r²SCAN gives a stack of amorphous SiO2 between W(110) electrodes with 1.8 more O per nm² (interface 2) (remark: one small model of the interface; the same calculation in HSE06 failed its lab check) an electron barrier from the Fermi level to the oxide's CBM of 2.57 eV.
HSE06 predicts that a stack of amorphous Ta2O5 between TiN(001) electrodes with 5.2 more O per nm² (interface 2) (remark: one small model of the interface; this method failed its lab check) has an electron barrier from the Fermi level to the oxide's CBM of 2.02 eV.
LAK gives a stack of monoclinic HfO2(010) between Pt(111) electrodes (interface (2)) (remark: one small model of the interface; run without spin; the same calculation in HSE06 failed its lab check) an electron barrier from the Fermi level to the oxide's CBM of 2.23 eV.
LAK predicts that a stack of amorphous Al2O3 between W(110) electrodes (interface 2) (remark: one small model of the interface; the same calculation in HSE06 failed its lab check) has an electron barrier from the Fermi level to the oxide's CBM of 1.17 eV.
HSE06 predicts that an amorphous Al2O3 film with TiN(001) top and bottom electrodes (interface (2)) (remark: one small model of the interface; this method failed its lab check) has an electron barrier from the Fermi level to the oxide's CBM of 0.95 eV.
HSE06 gives an amorphous HfO2 film with TiN(001) top and bottom electrodes (interface (2)) (remark: one small model of the interface; this method failed its lab check) an electron barrier from the Fermi level to the oxide's CBM of 1.01 eV.
r²SCAN predicts that a stack of amorphous Al2O3 between TaN(001) electrodes with 4.8 more O per nm² (interface 2) (remark: one small model of the interface; the same calculation in HSE06 failed its lab check) has an electron barrier from the Fermi level to the oxide's CBM of 1.77 eV.
PBEsol gives a W/a-HfO2/W metal–insulator–metal (MIM) stack with (110) electrode faces (interface (1)) (remark: one small model of the interface; the same calculation in HSE06 failed its lab check) an electron barrier from the Fermi level to the oxide's CBM of 1.01 eV.
PBEsol gives a stack of monoclinic HfO2(001) between TaN(001) electrodes (interface (2)) (remark: one small model of the interface; the same calculation in HSE06 failed its lab check) an electron barrier from the Fermi level to the oxide's CBM of 0.30 eV.
LAK predicts that a stack of monoclinic HfO2(010) between Mo(110) electrodes with 5.6 more O per nm² (interface (2)) (remark: one small model of the interface; the same calculation in HSE06 failed its lab check) has an electron barrier from the Fermi level to the oxide's CBM of 1.36 eV.
PBEsol predicts that a stack of monoclinic ZrO2(010) between TiN(001) electrodes (interface (1)) (remark: one small model of the interface; the same calculation in HSE06 failed its lab check) has an electron barrier from the Fermi level to the oxide's CBM of 0.32 eV.
r²SCAN predicts that a Pt/a-SiO2/Pt metal–insulator–metal (MIM) stack with (111) electrode faces (interface (1)) (remark: one small model of the interface; the same calculation in HSE06 failed its lab check) has an electron barrier from the Fermi level to the oxide's CBM of 3.50 eV.